DFT results

1. polar orthorhombic (Pca21) Hf$_{0.5}$Zr$_{0.5}$O$_{2}$ with Fe on 6.25% of the cation sites and compensating vacancies on 1.56% of the O sites, zero stress, one Hf$_{15}$Zr$_{15}$Fe$_{2}$O$_{63}$ special quasirandom structure (SQS): DFT (r2SCAN) mean static permittivity (at fixed strain) 24.6, static permittivity along the long axis a (at fixed strain) 20.5, static permittivity along b (at fixed strain) 26.0, static permittivity along the polar axis c (at fixed strain) 27.2
2. m-ZrO$_{2}$ (space group P21/c) with substitutional Al at 3.12% and Gd at 3.12% of cation sites plus charge-compensating vacancies at 1.56% of O sites, zero stress, one Zr$_{30}$AlGdO$_{63}$ special quasirandom structure (SQS): DFT (r2SCAN) mean static permittivity (at fixed strain) 20.1, lowest principal static permittivity (at fixed strain) 17.1, middle principal static permittivity (at fixed strain) 21.2, highest principal static permittivity (at fixed strain) 22.1
3. polar orthorhombic (Pca21) HfO$_{2}$ with La on 6.25% of the cation sites and compensating vacancies on 1.56% of the O sites, film orientation (111), -3% biaxial strain, Hf$_{30}$La$_{2}$O$_{63}$ simulation cell, one quasi-random structure: DFT (r2SCAN) (remark: not checked against measurements) mean static permittivity (at fixed strain) 22.3, static permittivity normal to the film (at fixed strain) 25.1, mean optical permittivity 4.68, static permittivity along the long axis a (at fixed strain) 19.2, static permittivity along b (at fixed strain) 22.9, static permittivity along the polar axis c (at fixed strain) 24.7
4. polar orthorhombic (Pca21) Hf$_{0.25}$Zr$_{0.75}$O$_{2}$ with Y on 12.5% of the cation sites and compensating vacancies on 3.12% of the O sites, zero stress, one Zr$_{21}$Hf$_{7}$Y$_{4}$O$_{62}$ special quasirandom structure (SQS): DFT (LDA) (remark: a more distorted form of the stress-free polar phase is lower) mean static permittivity (at fixed strain) 26.2, static permittivity along the long axis a (at fixed strain) 21.7, static permittivity along b (at fixed strain) 24.9, static permittivity along the polar axis c (at fixed strain) 32.1
5. Hf$_{0.5}$Zr$_{0.5}$O$_{2}$ (Pca2₁) doped with Ce at 12.5% of the cation sublattice, zero stress, one Hf$_{14}$Zr$_{14}$Ce$_{4}$O$_{64}$ special quasirandom structure (SQS): DFT (PBEsol) mean static permittivity (at fixed strain) 27.0, static permittivity along the long axis a (at fixed strain) 23.4, static permittivity along b (at fixed strain) 28.8, static permittivity along the polar axis c (at fixed strain) 28.9
6. m-ZrO$_{2}$ (space group P21/c) with substitutional Y at 6.25% and Gd at 6.25% of cation sites plus charge-compensating vacancies at 3.12% of O sites, zero stress, one Zr$_{28}$Y$_{2}$Gd$_{2}$O$_{62}$ special quasirandom structure (SQS): DFT (r2SCAN) mean static permittivity (at fixed strain) 19.9, lowest principal static permittivity (at fixed strain) 17.2, middle principal static permittivity (at fixed strain) 20.5, highest principal static permittivity (at fixed strain) 22.1
7. tetragonal P42/nmc phase of HfO$_{2}$ with Y (6.25% of cation sites) and Ti (3.12% of cation sites), charge-balanced by vacancies on 1.56% of the O sublattice, zero stress, one Hf$_{29}$Y$_{2}$TiO$_{63}$ special quasirandom structure (SQS): DFT (r2SCAN) (remark: the same calculation in r2SCAN+rVV10 missed its lab check) mean static permittivity (at fixed strain) 44.5, lowest principal static permittivity (at fixed strain) 20.4, middle principal static permittivity (at fixed strain) 52.2, highest principal static permittivity (at fixed strain) 61.0
8. TiO$_{2}$ (anatase, 8 f.u.) with Ti partially replaced by 1 Al and 1 P, most stable configuration found, cell and ions fully relaxed, P1 symmetry, ideal anatase axes (a ≤ b), single-domain response at fixed strain, T = 0 K: DFT (LDA) (remark: the same calculation in r2SCAN+rVV10 missed its lab check) mean static permittivity 28.0, static permittivity along a 29.7, static permittivity along b 35.7, static permittivity along c 18.6
9. polar orthorhombic (Pca21) HfO$_{2}$ with Ca on 3.12% of the cation sites and compensating vacancies on 1.56% of the O sites, film orientation (111), 0% biaxial strain, Hf$_{31}$CaO$_{63}$ simulation cell, one quasi-random structure: DFT (r2SCAN) (remark: not checked against measurements) mean static permittivity (at fixed strain) 21.6, static permittivity normal to the film (at fixed strain) 21.9, mean optical permittivity 4.65, static permittivity along the long axis a (at fixed strain) 19.2, static permittivity along b (at fixed strain) 23.0, static permittivity along the polar axis c (at fixed strain) 22.5
10. monoclinic (P21/c) ZrO2 with Ca on 3.12% of the cation sites and compensating vacancies on 1.56% of the O sites, clamped to the polar phase's (001) plane at 0% biaxial strain, in its own lowest orientation, one quasi-random Zr31CaO63 cell: DFT (PBEsol) (remark: not checked against measurements) mean static permittivity (at fixed strain) 20.4, static permittivity normal to the film (at fixed strain, with its long axis along the film's normal and its twofold axis in the film's plane) 17.0, mean optical permittivity 5.25, lowest principal static permittivity (at fixed strain) 16.8, middle principal static permittivity (at fixed strain) 21.9, highest principal static permittivity (at fixed strain) 22.5
11. Sc,F-codoped monoclinic HfO$_{2}$ (P21/c) with Sc on 12.5% of cation sites and F on 6.25% of anion sites, zero stress, one Hf$_{28}$Sc$_{4}$O$_{60}$F$_{4}$ special quasirandom structure (SQS): hybrid DFT (HSE06) mean static permittivity (at fixed strain) 16.3, lowest principal static permittivity (at fixed strain) 14.2, middle principal static permittivity (at fixed strain) 16.9, highest principal static permittivity (at fixed strain) 17.8
12. ZrO$_{2}$ (Pca2₁) doped with Ce at 6.25% of the cation sublattice, film orientation (111), -3% biaxial strain, Zr$_{30}$Ce$_{2}$O$_{64}$ simulation cell, one quasi-random structure: r²SCAN+rVV10 (remark: not checked against measurements) mean static permittivity (at fixed strain) 25.8, static permittivity normal to the film (at fixed strain) 27.3, mean optical permittivity 5.19, static permittivity along the long axis a (at fixed strain) 21.0, static permittivity along b (at fixed strain) 25.7, static permittivity along the polar axis c (at fixed strain) 30.7